First-principles data

According to DFT-PBEsol, BiMgSbSe₄ in C2/m (-1% uniaxial strain parallel to [100]) (remark: doubtful: the differences between the cells may be largely numerical noise or rounding) has a directional harmonic mean hole mass ⟨1/m_h*⟩⁻¹ of 1.087 m_e.

At the DFT-PBE level, TaLuO₄ in P2/c shows an E_form of -3.3 eV/atom.